Calculated properties

According to PBEsol, gallium-site titanium in rhombohedral ordered Al1.5Ga0.5O3 [R3, no. 146] (1-in-4 replacement) has a total spin magnetic moment of the cell of 0.999 μB and a largest local magnetic moment (spin contribution) of 0.859 μB. At the PBE+D3(BJ) level, a neutral hafnium vacancy defect in trigonal ordered Hf0.5Zr0.5S2 [P-3m1, no. 164] (supercell size: 36 atoms) (remark: doubtful: the moment doesn't fit the electron count, so bands are partly filled on this k-mesh) shows a total spin magnetic moment of the cell of 2.126 μB and a largest local magnetic moment (spin contribution) of 0.199 μB. At the PBEsol level, a neutral niobium vacancy defect (site 2 of 4) in monoclinic TaNb2P3 [Cm, no. 8] (supercell size: 36 atoms) (remark: doubtful) shows a total spin magnetic moment of the cell of 0.007 μB and a largest local magnetic moment (spin contribution) of 0.001 μB. According to PBE+D3(BJ), Hg substituting for Ga in InGaZnO4 [R3m] (1 in 4) (remark: doubtful) has a total spin magnetic moment of the cell of 0.906 μB. At the PBE+U level, oxygen-site nitrogen (next to 2 Zr) in orthorhombic Pb2ZrTiO6 [Pmm2, no. 25] (8.33% N doping) shows a total spin magnetic moment of the cell of 1 μB and a largest local magnetic moment (spin contribution) of 0.643 μB. According to LDA, a neutral nitrogen vacancy defect (site 1 of 4) in orthorhombic ordered Ga0.25Al0.75N [Pmc2_1, no. 26] (supercell size: 32 atoms) (remark: doubtful) has a total spin magnetic moment of the cell of 0.225 μB and a largest local magnetic moment (spin contribution) of 0.045 μB. According to LDA, gallium-site titanium (next to 4 P) in trigonal In4Ga2P3Sb3 [P3m1, no. 156] (25% Ti doping) has a total spin magnetic moment of the cell of 0.979 μB and a largest local magnetic moment (spin contribution) of 0.730 μB. At the PBEsol level, tetragonal K4Ta2Sb2O11N [P4mm, no. 99] (middle dopant–dopant configuration) shows a total spin magnetic moment of the cell of 2 μB and a largest local magnetic moment (spin contribution) of 1.114 μB.